Simulation summary

Task: estimate the r2SCAN+rVV10 result for a B-on-Ge substitution (B(Ge)) in cristobalite-like GeSe₂ [I-42d, #122].
Answer: distance from the B atom to its nearest neighbour, Se (charge +1) 1.93 Å, displacement of the B atom from the lattice site (charge +1) 0.65 Å, distance from the B atom to its nearest neighbour, Se (charge 0) 2.04 Å, displacement of the B atom from the lattice site (charge 0) 0.19 Å, distance from the B atom to its nearest neighbour, Se (charge -1) 2.05 Å and displacement of the B atom from the lattice site (charge -1) 0.02 Å